Calculated properties

When an Al atom occupying an Y lattice site next to a N atom occupying an O lattice site in bixbyite Y2O3 (charge +4, C1 symmetry, local vibrational mode: the highest of 6) is calculated with r2SCAN, the fractional contribution of the defect's nitrogen atom to the kinetic energy of the mode is 0.62, the fraction of the mode's kinetic energy on one O atom 1.33 Å from the defect N atom is 0.28, the fraction of the mode's kinetic energy on one O atom 1.38 Å from the defect N atom is 0.09 and the angle between ⟨110⟩ and the displacement of the defect N atom is 16 deg.
When a C atom occupying an As lattice site next to the B vacancy in zinc-blende BAs (charge 0, C3v symmetry, local vibrational mode: the 2nd highest of 5, mostly of atoms other than the defect's C, 2-fold degenerate, in a phonon gap) is calculated with r2SCAN (remark: another spin is lower in r2SCAN; less sure, as it changed much with one k-point), the fraction of the mode's kinetic energy on a nearby B atom (4th largest contribution among 5 such atoms) is 0.06 and the fraction of the mode's kinetic energy on a nearby B atom (5th largest contribution among 5 such atoms) is 0.05.
We ran r2SCAN on Si on Hf's site next to Y on Hf's site in HfO2 (Pca21) (charge -1, C1 symmetry, local vibrational mode: the 2nd highest of 3) (remark: may lie within the host's longitudinal optical band) and found that its fractional contribution of the defect's silicon atom to the kinetic energy of the mode is 0.22, its fractional contribution to the mode's kinetic energy from the larger contributor of 2 oxygen atoms 1.68 Å from the defect's silicon is 0.18, its KE(O)/KE(mode) for O at 1.68 Å from defect Si (lower ratio of 2 such atoms) is 0.13, its fraction of the mode's kinetic energy on a nearby O atom (larger contribution of 2 such atoms) is 0.08, its fraction of the mode's kinetic energy on one O atom 1.72 Å from the defect Si atom is 0.04 and its modal KE fraction (nearby O, lower value of 2) is 0.02.
When a Na atom occupying a Mg lattice site next to H in an interstitial position in MgO (#225) (charge 0, Cs symmetry, local vibrational mode: the 2nd highest of 3, a bend or wag of H across its bond to O) is calculated with r2SCAN, the fractional contribution of the defect's hydrogen atom to the kinetic energy of the mode is 0.94, the fractional contribution of the defect's sodium atom to the kinetic energy of the mode is 0.03 and the angle between ⟨111⟩ and the displacement of the defect H atom is 6 deg.
We ran r2SCAN on H in an interstitial position next to H in an interstitial position in HfZrO4 (#7) (polar orthorhombic phase, Hf and Zr in alternate (001) planes, charge -2, C1 symmetry, local vibrational mode: the 3rd highest of 6) and found that its E_kin(atom)/E_kin(mode) for the defect H farther from its nearest Zr is 0.94 and its mode kinetic energy fraction on the defect H with the shorter nearest-neighbor H–Zr distance is 0.03.
We ran r2SCAN on a S atom occupying an O lattice site next to the O vacancy in wurtzite ZnO (charge 0, Cs symmetry, local vibrational mode: the highest of 3, in a phonon gap) and found that its fractional contribution of the defect's sulfur atom to the kinetic energy of the mode is 0.68, its kinetic energy fraction of the mode localized on a Zn neighbor at 2.24 Å from the defect S is 0.11, its kinetic energy fraction of the mode localized on a Zn neighbor at 2.25 Å from the defect S is 0.10 and its polar angle θ of the displacement relative to c (defect S) is 88 deg.
When a substitutional S atom next to interstitial C in C (#227) (charge +2, C1 symmetry, local vibrational mode: the highest of 3 found about its light atoms, mainly a stretch of C-C) is calculated with r2SCAN, the fractional contribution of the defect's carbon atom to the kinetic energy of the mode is 0.52, the modal kinetic energy fraction (one C at 1.30 Å from the defect C) is 0.46 and the angle between ⟨100⟩ and the displacement of the defect C atom is 17 deg.
We ran r2SCAN on a P-on-In antisite defect in ZB InP (charge +1, Td symmetry, local vibrational mode: the highest of 4, mostly of atoms other than the defect's P, 2-fold degenerate, in a phonon gap) (remark: the structure changed as it relaxed; the cell may be too small) and found that its fraction of the mode's kinetic energy on one P atom 2.35 Å from the defect P (largest among 3 such atoms) is 0.18, its mode kinetic energy fraction on the 2nd largest contributor of the 3 P neighbors 2.35 Å from the defect's P is 0.17, its modal kinetic energy fraction (one P at 2.36 Å from the defect P) is 0.14 and its 3rd largest fractional contribution to the kinetic energy of the mode among the 3 phosphorus atoms 2.35 Å from the defect's phosphorus atom is 0.12.
We ran r2SCAN on a Zr atom occupying an In lattice site next to interstitial O in c-In2O3 (charge -1, C1 symmetry, local vibrational mode: the highest of 5) and found that its fractional contribution of the defect's oxygen atom to the kinetic energy of the mode is 0.35, its squared amplitude of the normalized mass-weighted eigenvector on one O atom at a distance of 2.50 Å from the defect O is 0.34, its squared amplitude of the normalized mass-weighted eigenvector on one O atom at a distance of 2.58 Å from the defect O is 0.08, its squared amplitude of the normalized mass-weighted eigenvector on one O atom at a distance of 2.54 Å from the defect O is 0.08, its squared amplitude of the normalized mass-weighted eigenvector on one O atom at a distance of 2.46 Å from the defect O is 0.02 and its kinetic energy fraction of the mode localized on a Zr neighbor at 2.02 Å from the defect O is 0.02.
We ran r2SCAN on a B atom occupying a Ga lattice site next to interstitial N in wurtzite GaN (charge +2, Cs symmetry, local vibrational mode: the 7th highest of 11, mostly of atoms other than the defect's N and B, in a phonon gap) and found that its fraction of the mode's kinetic energy on one N atom 1.47 Å from the defect B atom is 0.37, its mode localization by kinetic energy fraction on the more strongly participating of 2 N neighbors 1.40 Å from the defect's N is 0.14, its fraction of the mode's kinetic energy on one N atom 1.46 Å from the defect B atom is 0.07, its fractional contribution to the mode kinetic energy from the lesser contributor of 2 nitrogen atoms 1.40 Å from the defect's nitrogen is 0.07, its fraction of the mode's kinetic energy on a nearby N atom is 0.06 and its fractional contribution of the defect's boron atom to the kinetic energy of the mode is 0.04.
We ran r2SCAN on a N atom occupying a S lattice site next to a W atom occupying a Mo lattice site in 2H-MoS2 (#194) (2H polytype, at the measured lattice, charge -1, Cs symmetry, local vibrational mode: the 4th highest of 4, mostly of atoms other than the defect's N, in a phonon gap) and found that its fraction of the mode's kinetic energy on a Mo atom 2.03 Å from the defect's N atom (larger fraction of 2 such atoms) is 0.23, its fraction of the mode's kinetic energy on a Mo atom 2.03 Å from the defect's N atom (smaller fraction of 2 such atoms) is 0.22, its kinetic energy fraction of the mode localized on a W neighbor at 2.00 Å from the defect N is 0.08 and its fraction of the mode's kinetic energy on a nearby S atom is 0.07.
We ran r2SCAN on the Ga vacancy next to H in an interstitial position in zinc-blende GaP (charge -2, C3v symmetry, local vibrational mode: the 2nd highest of 3, a bend or wag of H across its bond to P, 2-fold degenerate) and found that its fractional contribution of the defect's hydrogen atom to the kinetic energy of the mode is 0.91 and its kinetic energy fraction of the mode localized on a P neighbor at 1.42 Å from the defect H is 0.07.
We ran r2SCAN on a P atom occupying a Se lattice site in 2H-WSe2 (2H polytype, at the measured lattice, charge -1, C3v symmetry, local vibrational mode: the 2nd highest of 2, 2-fold degenerate) and found that its fractional contribution of the defect's phosphorus atom to the kinetic energy of the mode is 0.88, its maximum kinetic energy distribution (KED) fraction among the 3 tungsten atoms 2.43 Å from the defect's phosphorus is 0.04, its mode KE fraction on one W at 2.43 Å from defect P (2nd highest of 3 values) is 0.03 and its kinetic energy fraction of the mode localised on the 3rd largest contributor of the 3 W neighbours at 2.43 Å from the defect P is 0.03.
We ran r2SCAN on a Cl atom occupying a Te lattice site next to a P atom occupying a Te lattice site in zinc-blende ZnTe (charge 0, Cs symmetry, local vibrational mode: the highest of 9, mainly a stretch of Zn-P) and found that its fractional contribution of the defect's phosphorus atom to the kinetic energy of the mode is 0.79, its kinetic energy fraction of the mode localized on a Zn neighbor at 2.28 Å from the defect P is 0.16, its fraction of the mode's kinetic energy on a Zn atom 2.33 Å from the defect's P atom (larger fraction of 2 such atoms) is 0.02, its fraction of the mode's kinetic energy on a Zn atom 2.33 Å from the defect's P atom (smaller fraction of 2 such atoms) is 0.02 and its angle between ⟨100⟩ and the displacement of the defect P atom is 22 deg.
When a B atom occupying a Si lattice site next to a C-on-Si antisite defect in β-SiC (3C polytype, charge 0, Cs symmetry, local vibrational mode: the highest of 6, mostly of atoms other than the defect's C and B, in a phonon gap) is calculated with r2SCAN, the fraction of the mode's kinetic energy on a nearby C atom (larger contribution of 2 such atoms) is 0.11, the fraction of the mode's kinetic energy on one C atom 1.68 Å from the defect C (larger fraction of 2 such atoms) is 0.09, the modal KE fraction (nearby C, lower value of 2) is 0.08, the modal kinetic energy fraction (one C at 1.58 Å from the defect C) is 0.07, the kinetic energy distribution (KED) fraction of the mode for C at 1.68 Å from the defect C (lower-share atom of 2) is 0.06 and the maximum kinetic energy distribution (KED) fraction among the 3 carbon atoms 1.65 Å from the defect's boron is 0.06.
When a Si atom occupying a La lattice site next to the O vacancy in A-type La2O3 (charge +3, at a 4-fold site of O, 6-fold site of O and a 4-fold site of O, C1 symmetry, local vibrational mode: the highest of 4) is calculated with r2SCAN, the fractional contribution of the defect's silicon atom to the kinetic energy of the mode is 0.47, the fractional contribution to the mode's kinetic energy from the larger contributor of 2 oxygen atoms 1.66 Å from the defect's silicon is 0.27, the KE(O)/KE(mode) for O at 1.66 Å from defect Si (lower ratio of 2 such atoms) is 0.20, the fraction of the mode's kinetic energy on one O atom 1.68 Å from the defect Si atom is 0.03 and the polar angle θ of the displacement relative to c (defect Si) is 72 deg.
When Al on Ge's site next to N on O's site in alpha-quartz GeO2 (P3121) (charge +1, C1 symmetry, local vibrational mode: the 3rd highest of 5 found about its light atoms, in a phonon gap) is calculated with r2SCAN, the fractional contribution of the defect's nitrogen atom to the kinetic energy of the mode is 0.25, the fraction of the mode's kinetic energy on one O atom 1.34 Å from the defect N atom is 0.22, the fraction of the mode's kinetic energy on one Al atom 1.98 Å from the defect N atom is 0.16, the kinetic energy fraction of the mode localized on a Ge neighbor at 1.93 Å from the defect N is 0.07, the fraction of the mode's kinetic energy on a nearby O atom is 0.05 and the polar angle θ of the displacement relative to c (defect N) is 33 deg.